First-principles data

Cd7S5Te2 (R3m) was studied in DFT (PBEsol) (remark: doubtful), where its lattice thermal conductivity in the c direction at 300 K equals 2.524 W m⁻¹ K⁻¹.
Within DFT (r2SCAN), HfSnO4 (I-4m2) (remark: doubtful: two programs disagree under PBEsol) is found to have a lattice thermal conductivity in the c direction at 300 K of 12.46 W m⁻¹ K⁻¹.